Calculated properties

Task: estimate the DFT (LDA) result for the Ag-Ni-In compound AgNiIn3 in P3m1, No. 156.
Answer: density of states N(E) averaged over approximately E_F ± 0.2 eV 0.233 states/eV per atom

Task: estimate the mBEEF result for the Pt-Au compound Pt3Au2 in P-3m1, No. 164 (+3% biaxial strain in the (11-20) plane, other dimensions held).
Answer: density of states N(E) averaged over approximately E_F ± 0.2 eV 0.879 states/eV per atom, strain-induced change in total energy 37.88 meV per atom and mean in-plane stress σ_∥ (positive = tensile) 11.98 GPa

Task: estimate the HISS result for TaNb2Au3 in P4/mmm.
Answer: density of states N(E) averaged over approximately E_F ± 0.2 eV 0.449 states/eV per atom

Task: estimate the optB88-vdW result for Y2C electride (+1.6% biaxial strain in the (0001) plane, other dimensions held).
Answer: density of states N(E) averaged over approximately E_F ± 0.2 eV 0.951 states/eV per atom, Fermi velocity averaged over the Fermi surface 2.031 10⁵ m/s, strain-induced change in total energy 6.814 meV per atom and mean in-plane stress σ_∥ (positive = tensile) 2.973 GPa

Q: What does DFT (LDA) give for Ti2Rh in I4/mmm (+1% biaxial strain in the (100) plane, other dimensions held)?
A: The density of states N(E) averaged over approximately E_F ± 0.2 eV is 0.535 states/eV per atom and the Fermi velocity averaged over the Fermi surface is 3.753 10⁵ m/s.

Q: What does DFT-r2SCAN give for the Ni-Cu-Al compound NiCu2Al3 in Cmmm, No. 65 (on the lattice of PtCu2Al3)?
A: The density of states N(E) averaged over approximately E_F ± 0.2 eV is 0.236 states/eV per atom and the bulk resistivity × MFP, directional mean is 11.54 10⁻¹⁶ Ω m².

Task: estimate the MS-PBEl result for Lu2InSe (lutetium indium selenide) in R-3m, No. 166.
Answer: density of states N(E) averaged over approximately E_F ± 0.2 eV 0.423 states/eV per atom and Fermi velocity averaged over the Fermi surface 5.536 10⁵ m/s

Task: estimate the TASK result for Nb4N5 in I4/m (-0.8% biaxial strain in the (001) plane).
Answer: density of states N(E) averaged over approximately E_F ± 0.2 eV 0.178 states/eV per atom

Q: What does LAK give for the Hf-Nb-Mo compound HfNb2Mo in P4/mmm, No. 123 (+1.5% shear strain between [001] and [100])?
A: The density of states N(E) averaged over approximately E_F ± 0.2 eV is 1.135 states/eV per atom and the Fermi velocity averaged over the Fermi surface is 4.298 10⁵ m/s.

Task: estimate the DFT-r2SCAN result for Zr3S4Te2 in P-3m1, No. 164 (+0.5% biaxial strain in the (0001) plane).
Answer: density of states N(E) averaged over approximately E_F ± 0.2 eV 0.192 states/eV per atom

Q: What does DFT-HSE06 give for AgY2ScC (silver yttrium scandium carbide) in P4/mmm, No. 123 (on the lattice of MgY2ScC)?
A: The density of states N(E) averaged over approximately E_F ± 0.2 eV is 0.894 states/eV per atom.

Task: estimate the DFT-r2SCAN result for the Na-Zn compound Na4Zn in I4/mmm, No. 139 (remark: doubtful).
Answer: density of states N(E) averaged over approximately E_F ± 0.2 eV 0.452 states/eV per atom

Task: estimate the r2SCAN+rVV10 result for the Zr-Ni compound ZrNi2 in Fd-3m, No. 227.
Answer: density of states N(E) averaged over approximately E_F ± 0.2 eV 0.926 states/eV per atom

Q: What does r2SCAN+SOC give for the La-In-Ga compound La4In3Ga in R-3m, No. 166?
A: The density of states N(E) averaged over approximately E_F ± 0.2 eV is 0.488 states/eV per atom.

Q: What does r2SCAN-L give for beta-Sn in I41/amd (-1% uniaxial strain along [001])?
A: The density of states N(E) averaged over approximately E_F ± 0.2 eV is 0.483 states/eV per atom, the Fermi velocity averaged over the Fermi surface is 12.33 10⁵ m/s, the strain-induced change in total energy is -0.060 meV per atom and the uniaxial stress (tension positive) is -0.510 GPa.

Task: estimate the DFT (LDA) result for the Ti-Mo-Cu compound Ti2Mo2Cu in I4/mmm, No. 139.
Answer: density of states N(E) averaged over approximately E_F ± 0.2 eV 1.021 states/eV per atom